ordered Hg0.5Cd0.5Se (Cm) | HSE06 + SOC | Seebeck coefficient along the most conductive principal axis at room temperature without doping -735 μV/K | Seebeck coefficient along the most conductive principal axis at 600 K without doping -359 μV/K | Seebeck coefficient along the most conductive principal axis at 900 K without doping -233 μV/K | undoped Seebeck coefficient along the second-best conducting direction at room temperature -743 μV/K | undoped Seebeck coefficient along the second-best conducting direction at 600 K -361 μV/K | undoped Seebeck coefficient along the second-best conducting direction at 900 K -238 μV/K
zircon-type lutetium vanadate (I41/amd) | r2SCAN | high-frequency edge of the phonon DOS 978 1/cm | frequency of the highest longitudinal optical (LO) mode at the Γ point 972 1/cm | mean vibrational frequency 386 1/cm | Debye temp. (from avg. phonon frequency) 740 K | widest gap in the phonon density of states 269 1/cm | zero-point energy (ZPE) 71.7 meV per atom
tetragonal SrZrO3 (I4/mcm) | r2SCAN (remark: has imaginary modes) | ε_inf 4.25 | refractive index 2.06 | birefringence Δn 0.027 | reflectance R (hν < Eg) 0.120 | αel 8.64 Å³ per formula unit | highest infrared-active longitudinal optical mode frequency 742 1/cm
V3Si2O8 (Pc), at 600 K | r2SCAN+U | lattice thermal conductivity 7.0 W/m·K | κ_lat without phonon-isotope scattering 7.0 W/m·K | lattice thermal conductivity κL for 100 nm grains 5.0 W/m·K | lattice contribution to the thermal diffusivity 1.9 mm²/s | isochoric heat capacity per unit volume 3.63 MJ/(m³ K) | heat-capacity-weighted anharmonic phonon linewidth as a percentage of frequency 2.3